Computed values

PBEsol gives HfZrO₄ [#88] a V/N of 11.0 Å³/atom.